CCCHCHCO(ads) → CCHCHCC(ads) + O(ads) on the Rh(100) surface by RPBE//rev-vdW-DF2 => forward barrier Ea,fwd, referenced to the adsorbed reactant 1.20 eV
the reaction HCOOH* → HCO* + OH* on Mo(321) precovered with 3.0 (CH3)3CN per nm², 1.67 nm² cell by RPBE//rev-vdW-DF2 (remark: the layer rearranges into a lower form than its reference; the layer has a lower arrangement that the search missed; counts from the reactant's rearranged layer; the top may be too high, as its layer is in a higher form than the reactant's; the search may have missed a lower arrangement of the layer) => forward barrier Ea,fwd, referenced to the adsorbed reactant 0.37 eV
reaction HCOOH* → HCO* + OH* on Ru(10-15) precovered with 2.2 tmm per nm², 1.35 nm² cell, tmm: trimethylenemethane by rev-vdW-DF2 (remark: this method missed its lab check on clean surfaces' barriers; the layer rearranges into a lower form than its reference; an adsorbed state may be short-lived; the layer has a lower arrangement that the search missed; counts from the reactant's rearranged layer; the search may have missed a lower arrangement of the layer) => forward barrier Ea,fwd, referenced to the adsorbed reactant 0.56 eV
SiBr2N(CH3)2(ads) → SiBrN(CH3)2(ads) + Br(ads) on Si-terminated Mo5Si3(110) by rev-vdW-DF2 (remark: this method missed its lab check) => forward barrier Ea,fwd, referenced to the adsorbed reactant 0.27 eV